Simulation summary

O3 adsorbed on freestanding graphene, adsorbed without dissociation, 0.77/nm² by r2SCAN+rVV10 -> minimum non-bonding separation of adsorbate O from surface C 3.01 Å, largest adsorption-induced change in O-O bond length 0.024 Å